Calculated properties

* Sn2C3Si3 (Amm2): revTPSS density of states within about 0.2 eV of the Fermi level 0.311 states/eV per atom
* ordered PtGe0.5Sn0.5 (Pmmn): r2SCAN meta-GGA lattice constant a 3.981 Å, lattice constant b 5.426 Å, lattice constant c 6.907 Å, density 12.94 g/cm³, mean distance to the nearest neighbour 2.605 Å